DFT results

tetragonal Ti₂Ta₃ (I4/mmm) / mBEEF / volume 17 Å³/atom
Ba4SbI2Cl3 (Cm) / DFT (PBEsol) / volume 42 Å³/atom
NbP2 (C2/m), +1% biaxial strain in the (001) plane / HSEsol / volume 16 Å³/atom
IrPt2Ag (Pmmm) / HSE06 hybrid DFT / volume 15 Å³/atom
tetragonal InV₂ (I4/mmm), +1.5% uniaxial strain along [001] / TM / volume 16 Å³/atom
orthorhombic InCd₂KSe₂S₂ (Fmm2) / HISS / volume 29 Å³/atom
rhombohedral Cd₃Mg₂Se₃Te₂ (R3m), -1.2% uniaxial strain along [0001] / HSE06 hybrid DFT / volume 30 Å³/atom
orthorhombic AlZn₂ (Cmmm) / SG4 / volume 15 Å³/atom